At the r2SCAN meta-GGA level, CrCo2Zn (space group P4/mmm, #123) shows a number of electrons in occupied 3d states per Cr atom of 5.2, a normalized first moment of the occupied Cr 3d projected density of states about E_F of -2.32 eV, a number of electrons in occupied 3d states per Co atom of 7.9, a normalized first moment of the occupied Co 3d projected density of states about E_F of -2.30 eV, a number of electrons in occupied 3d states per Zn atom of 10 and a normalized first moment of the occupied Zn 3d projected density of states about E_F of -7.28 eV.

According to r2SCAN+rVV10, Rb2CePu2S6 (space group C2/m, #12) has a shortest Pu–S bond length of 2.76 Å, a shortest Ce–S bond length of 2.79 Å and a shortest Rb–S bond length of 3.35 Å.

At the r2SCAN meta-GGA level, NbCoRhCu (space group F-43m, #216) shows a N(E_F) of 0.35 per eV per atom.

According to r2SCAN meta-GGA, Sc4Fe3In16 (space group P4/mmm, #123) has a magnetization M of 0.0 Bohr magnetons per atom.